First-principles data

A freestanding (0001) thin film (t = 1.75 nm) of molybdenum phosphide (MoP) (space group P-6m2) (11 atomic layers, both faces Mo-terminated, with 5.5 F atoms/nm² adsorbed in an ordered layer on the top face, 300 K, current along [11-20]) was studied in PBEsol + non-self-consistent spin-orbit coupling on rescaled r2SCAN geometries (remark: not checked against measurements), where its ballistic electrical conductance per unit width with a rigid -0.2 eV shift of the Fermi level equals 13.5 G₀/nm, its ballistic electrical conductance per unit width with a rigid -0.1 eV shift of the Fermi level equals 12.0 G₀/nm, its ballistic electrical conductance per unit width with a rigid +0.1 eV shift of the Fermi level equals 12.7 G₀/nm and its ballistic electrical conductance per unit width with a rigid +0.2 eV shift of the Fermi level equals 12.4 G₀/nm.

A free-standing 1.81 nm thick (110) film of MoSi2 (space group I4/mmm) (8 atomic layers, with 5.6 N atoms/nm² adsorbed in an ordered layer on the top face, 300 K, current along [1-1-1]) was studied in PBEsol on rescaled r2SCAN geometries (remark: not checked against measurements), where its ballistic electrical conductance per unit width with a rigid -0.2 eV shift of the Fermi level equals 4.14 G₀/nm, its ballistic electrical conductance per unit width with a rigid -0.1 eV shift of the Fermi level equals 4.41 G₀/nm, its ballistic electrical conductance per unit width with a rigid +0.1 eV shift of the Fermi level equals 5.55 G₀/nm and its ballistic electrical conductance per unit width with a rigid +0.2 eV shift of the Fermi level equals 5.64 G₀/nm.

Within RPBE on rescaled r2SCAN geometries, a freestanding (111) thin film (t = 0.66 nm) of rhodium (Rh) (space group Fm-3m) (3 atomic layers, with 8 H atoms/nm² adsorbed in an ordered layer on the top face, 300 K, current along [1-21]) (remark: not checked against measurements; functionals differ widely on its moments) is found to have a ballistic electrical conductance per unit width with a rigid -0.2 eV shift of the Fermi level of 16.8 G₀/nm, a ballistic electrical conductance per unit width with a rigid -0.1 eV shift of the Fermi level of 15.8 G₀/nm, a ballistic electrical conductance per unit width with a rigid +0.1 eV shift of the Fermi level of 15.4 G₀/nm and a ballistic electrical conductance per unit width with a rigid +0.2 eV shift of the Fermi level of 14.8 G₀/nm.

A freestanding (001) thin film (t = 0.7 nm) of dinickel silicide (Ni₂Si) (space group Pnma) (12 atomic layers, both faces Ni-terminated and cut 0.64 Å above the next Si layer, 300 K, current along [010]) was studied in PBEsol on rescaled r2SCAN geometries (remark: not checked against measurements), where its width-normalized ballistic conductance equals 5.63 G₀/nm, its ballistic electrical conductance divided by cross-section area equals 0.623 ×10¹⁵ S/m², its ballistic conductance per unit area relative to bulk equals 0.943 and its (σ/τ)/(σ/τ)_bulk at equal constant τ equals 0.896.

A freestanding (111) thin film (t = 1.84 nm) of cobalt disilicide (CoSi₂) (space group Fm-3m) (18 atomic layers, both faces Si-terminated and cut 0.77 Å above the next Co layer, with 8.2 F atoms/nm² adsorbed in an ordered layer on the top face, 300 K, current along [10-1]) was studied in DFT (r2SCAN) (remark: not checked against measurements; partly reconstructed from the ideal cut), where its width-normalized ballistic conductance equals 17.3 G₀/nm, its ballistic electrical conductance divided by cross-section area equals 0.727 ×10¹⁵ S/m², its ballistic conductance per unit area relative to bulk equals 0.910, its (σ/τ)/(σ/τ)_bulk at equal constant τ equals 0.775 and its G_bal/G_bal,clean along the same crystal direction equals 0.889.

A freestanding (10-10) thin film (t = 1.9 nm) of osmium (Os) (space group P6₃/mmc) (16 atomic layers, both faces Os-terminated and cut 0.79 Å above the next layer, 300 K, current along [1-210]) was studied in RPBE on rescaled r2SCAN geometries (remark: not checked against measurements; functionals differ widely on its moments), where its ballistic electrical conductance per unit width with a rigid -0.2 eV shift of the Fermi level equals 27.1 G₀/nm, its ballistic electrical conductance per unit width with a rigid -0.1 eV shift of the Fermi level equals 28.6 G₀/nm, its ballistic electrical conductance per unit width with a rigid +0.1 eV shift of the Fermi level equals 28.2 G₀/nm and its ballistic electrical conductance per unit width with a rigid +0.2 eV shift of the Fermi level equals 29.5 G₀/nm.

A freestanding (111) thin film (t = 1.24 nm) of nickel disilicide (NiSi₂) (space group Fm-3m) (12 atomic layers, both faces Si-terminated and cut 0.78 Å above the next Ni layer, with 8 F atoms/nm² adsorbed in an ordered layer on the top face, 300 K, current along [10-1]) was studied in RPBE on rescaled r2SCAN geometries (remark: not checked against measurements), where its ballistic electrical conductance per unit width with a rigid -0.2 eV shift of the Fermi level equals 7.88 G₀/nm, its ballistic electrical conductance per unit width with a rigid -0.1 eV shift of the Fermi level equals 7.31 G₀/nm, its ballistic electrical conductance per unit width with a rigid +0.1 eV shift of the Fermi level equals 8.37 G₀/nm and its ballistic electrical conductance per unit width with a rigid +0.2 eV shift of the Fermi level equals 8.66 G₀/nm.

Within PBEsol on rescaled r2SCAN geometries, a freestanding (110) thin film (t = 1.06 nm) of Al1 Ir1 (space group Pm-3m) (5 atomic layers, 300 K, current along [001]) (remark: not checked against measurements) is found to have a width-normalized ballistic conductance of 10.9 G₀/nm, a ballistic electrical conductance divided by cross-section area of 0.802 ×10¹⁵ S/m², a ballistic conductance per unit area relative to bulk of 2.34 and a (σ/τ)/(σ/τ)_bulk at equal constant τ of 2.08.

A free-standing 1.04 nm thick (100) film of RhAl (space group Pm-3m) (7 atomic layers, both faces Al-terminated, 300 K, current along [011]) was studied in PBEsol + non-self-consistent spin-orbit coupling on rescaled r2SCAN geometries (remark: not checked against measurements; the relaxation wasn't fully converged; functionals differ widely on its moments; run without spin, though it may be magnetic), where its ballistic electrical conductance per unit width with a rigid -0.2 eV shift of the Fermi level equals 6.25 G₀/nm, its ballistic electrical conductance per unit width with a rigid -0.1 eV shift of the Fermi level equals 7.80 G₀/nm, its ballistic electrical conductance per unit width with a rigid +0.1 eV shift of the Fermi level equals 11.9 G₀/nm and its ballistic electrical conductance per unit width with a rigid +0.2 eV shift of the Fermi level equals 13.0 G₀/nm.

Within DFT (r2SCAN), a freestanding (001) thin film (t = 1.76 nm) of tantalum arsenide (TaAs) (space group I4₁md) (12 atomic layers, unlike faces with the top one Ta-terminated, 300 K, current along the less conductive in-plane <100> axis) (remark: not checked against measurements; magnetic here, unlike the bulk, perhaps spuriously) is found to have a ballistic electrical conductance per unit width with a rigid -0.2 eV shift of the Fermi level of 7.19 G₀/nm, a ballistic electrical conductance per unit width with a rigid -0.1 eV shift of the Fermi level of 6.09 G₀/nm, a ballistic electrical conductance per unit width with a rigid +0.1 eV shift of the Fermi level of 4.22 G₀/nm and a ballistic electrical conductance per unit width with a rigid +0.2 eV shift of the Fermi level of 3.77 G₀/nm.

A freestanding (110) thin film (t = 0.68 nm) of tungsten disilicide (WSi₂) (space group I4/mmm) (3 atomic layers, with 5.6 Cl atoms/nm² adsorbed in an ordered layer on the top face, 300 K, current along [1-10]) was studied in PBEsol on rescaled r2SCAN geometries (remark: not checked against measurements), where its ballistic electrical conductance per unit width with a rigid -0.2 eV shift of the Fermi level equals 3.41 G₀/nm, its ballistic electrical conductance per unit width with a rigid -0.1 eV shift of the Fermi level equals 4.81 G₀/nm, its ballistic electrical conductance per unit width with a rigid +0.1 eV shift of the Fermi level equals 4.77 G₀/nm and its ballistic electrical conductance per unit width with a rigid +0.2 eV shift of the Fermi level equals 4.63 G₀/nm.

Within DFT (r2SCAN), a free-standing 1.75 nm thick (100) film of CoSi (space group P213) (32 atomic layers, both faces Co/Si-terminated and cut 1.32 Å above the next Co/Si layer, 300 K, current along the less conductive in-plane <100> axis) (remark: not checked against measurements; magnetic here, unlike the bulk, perhaps spuriously; functionals differ widely on its moments) is found to have a ballistic electrical conductance per unit width with a rigid -0.2 eV shift of the Fermi level of 4.39 G₀/nm, a ballistic electrical conductance per unit width with a rigid -0.1 eV shift of the Fermi level of 3.22 G₀/nm, a ballistic electrical conductance per unit width with a rigid +0.1 eV shift of the Fermi level of 3.35 G₀/nm and a ballistic electrical conductance per unit width with a rigid +0.2 eV shift of the Fermi level of 3.33 G₀/nm.

A freestanding (110) thin film (t = 3.06 nm) of gold (Au) (space group Fm-3m) (21 atomic layers, 300 K, current along [001]) was studied in RPBE on rescaled r2SCAN geometries (remark: not checked against measurements), where its ballistic electrical conductance per unit width with a rigid -0.2 eV shift of the Fermi level equals 27.7 G₀/nm, its ballistic electrical conductance per unit width with a rigid -0.1 eV shift of the Fermi level equals 28.3 G₀/nm, its ballistic electrical conductance per unit width with a rigid +0.1 eV shift of the Fermi level equals 29.0 G₀/nm and its ballistic electrical conductance per unit width with a rigid +0.2 eV shift of the Fermi level equals 28.8 G₀/nm.

Within RPBE on rescaled r2SCAN geometries, a freestanding (110) thin film (t = 1.12 nm) of molybdenum (Mo) (space group Im-3m) (5 atomic layers, 300 K, current along [001]) (remark: not checked against measurements) is found to have a ballistic electrical conductance per unit width with a rigid -0.2 eV shift of the Fermi level of 19.4 G₀/nm, a ballistic electrical conductance per unit width with a rigid -0.1 eV shift of the Fermi level of 19.2 G₀/nm, a ballistic electrical conductance per unit width with a rigid +0.1 eV shift of the Fermi level of 22.4 G₀/nm and a ballistic electrical conductance per unit width with a rigid +0.2 eV shift of the Fermi level of 24.9 G₀/nm.

Within DFT (r2SCAN), a free-standing 1.79 nm thick (110) film of W (space group Im-3m) (8 atomic layers, 300 K, current along [1-1-1]) (remark: not checked against measurements) is found to have a width-normalized ballistic conductance of 23.5 G₀/nm, a ballistic electrical conductance divided by cross-section area of 1.01 ×10¹⁵ S/m², a ballistic conductance per unit area relative to bulk of 1.22 and a (σ/τ)/(σ/τ)_bulk at equal constant τ of 0.988.

A free-standing 1.41 nm thick (110) film of Nb (space group Im-3m) (6 atomic layers, 300 K, current along [1-1-1]) was studied in PBEsol + non-self-consistent spin-orbit coupling on rescaled r2SCAN geometries (remark: not checked against measurements), where its width-normalized ballistic conductance equals 25.0 G₀/nm, its ballistic electrical conductance divided by cross-section area equals 1.39 ×10¹⁵ S/m², its ballistic conductance per unit area relative to bulk equals 0.725 and its (σ/τ)/(σ/τ)_bulk at equal constant τ equals 0.579.

Within PBEsol on rescaled r2SCAN geometries, a free-standing 0.63 nm thick (110) film of RuAl (space group Pm-3m) (3 atomic layers, with 7.9 O atoms/nm² adsorbed in an ordered layer on the top face, 300 K, current along [001]) (remark: not checked against measurements; functionals differ widely on its moments) is found to have a ballistic electrical conductance per unit width with a rigid -0.2 eV shift of the Fermi level of 11.4 G₀/nm, a ballistic electrical conductance per unit width with a rigid -0.1 eV shift of the Fermi level of 10.7 G₀/nm, a ballistic electrical conductance per unit width with a rigid +0.1 eV shift of the Fermi level of 9.00 G₀/nm and a ballistic electrical conductance per unit width with a rigid +0.2 eV shift of the Fermi level of 8.35 G₀/nm.

Within RPBE on rescaled PBEsol geometries, a freestanding (111) thin film (t = 2.26 nm) of platinum (Pt) (space group Fm-3m) (10 atomic layers, 300 K, current along [1-21]) (remark: not checked against measurements) is found to have a ballistic electrical conductance per unit width with a rigid -0.2 eV shift of the Fermi level of 51.0 G₀/nm, a ballistic electrical conductance per unit width with a rigid -0.1 eV shift of the Fermi level of 53.2 G₀/nm, a ballistic electrical conductance per unit width with a rigid +0.1 eV shift of the Fermi level of 42.7 G₀/nm and a ballistic electrical conductance per unit width with a rigid +0.2 eV shift of the Fermi level of 34.6 G₀/nm.

Within PBEsol + non-self-consistent spin-orbit coupling on rescaled r2SCAN geometries, a freestanding (11-20) thin film (t = 1.22 nm) of ruthenium (Ru) (space group P6₃/mmc) (9 atomic layers, 300 K, current along [1-100]) (remark: not checked against measurements; functionals differ widely on its moments) is found to have a width-normalized ballistic conductance of 11.0 G₀/nm, a ballistic electrical conductance divided by cross-section area of 0.703 ×10¹⁵ S/m², a ballistic conductance per unit area relative to bulk of 0.499 and a (σ/τ)/(σ/τ)_bulk at equal constant τ of 0.184.

A free-standing 1.7 nm thick (001) film of TiSi2 (space group Fddd) (with a the shortest axis and c the longest, 8 atomic layers, with 5.1 H atoms/nm² adsorbed in an ordered layer on the top face, 300 K, current along [100]) was studied in RPBE on rescaled r2SCAN geometries (remark: not checked against measurements), where its width-normalized ballistic conductance equals 10.6 G₀/nm, its ballistic electrical conductance divided by cross-section area equals 0.476 ×10¹⁵ S/m², its ballistic conductance per unit area relative to bulk equals 0.721, its (σ/τ)/(σ/τ)_bulk at equal constant τ equals 0.517 and its G_bal/G_bal,clean along the same crystal direction equals 0.895.

Within DFT (PBEsol), a freestanding (100) thin film (t = 1.27 nm) of cobalt aluminide (CoAl) (space group Pm-3m) (9 atomic layers, both faces Al-terminated, 300 K, current along [011]) (remark: not checked against measurements) is found to have a ballistic electrical conductance per unit width with a rigid -0.2 eV shift of the Fermi level of 9.08 G₀/nm, a ballistic electrical conductance per unit width with a rigid -0.1 eV shift of the Fermi level of 8.97 G₀/nm, a ballistic electrical conductance per unit width with a rigid +0.1 eV shift of the Fermi level of 11.8 G₀/nm and a ballistic electrical conductance per unit width with a rigid +0.2 eV shift of the Fermi level of 14.3 G₀/nm.

A free-standing 1.24 nm thick (111) film of Cu (space group Fm-3m) (6 atomic layers, 300 K, current along [1-21]) was studied in RPBE on rescaled r2SCAN geometries (remark: not checked against measurements), where its width-normalized ballistic conductance equals 17.5 G₀/nm, its ballistic electrical conductance divided by cross-section area equals 1.07 ×10¹⁵ S/m², its ballistic conductance per unit area relative to bulk equals 0.994 and its (σ/τ)/(σ/τ)_bulk at equal constant τ equals 0.983.

Within RPBE on rescaled r2SCAN geometries, a freestanding (100) thin film (t = 1.29 nm) of nickel monoaluminide (NiAl) (space group Pm-3m) (9 atomic layers, both faces Al-terminated, with 6.1 O atoms/nm² adsorbed in an ordered layer on the top face, 300 K, current along [010]) (remark: not checked against measurements) is found to have a ballistic electrical conductance per unit width with a rigid -0.2 eV shift of the Fermi level of 13.5 G₀/nm, a ballistic electrical conductance per unit width with a rigid -0.1 eV shift of the Fermi level of 13.6 G₀/nm, a ballistic electrical conductance per unit width with a rigid +0.1 eV shift of the Fermi level of 14.4 G₀/nm and a ballistic electrical conductance per unit width with a rigid +0.2 eV shift of the Fermi level of 14.6 G₀/nm.

A free-standing 0.33 nm thick (100) film of TiSi (space group Pnma) (4 atomic layers, both faces Ti-terminated and cut 0.86 Å above the next Si layer, 300 K, current along [010]) was studied in RPBE on rescaled r2SCAN geometries (remark: not checked against measurements; very sensitive to the Fermi level), where its width-normalized ballistic conductance equals 1.09 G₀/nm, its ballistic electrical conductance divided by cross-section area equals 0.256 ×10¹⁵ S/m², its ballistic conductance per unit area relative to bulk equals 1.01 and its (σ/τ)/(σ/τ)_bulk at equal constant τ equals 0.691.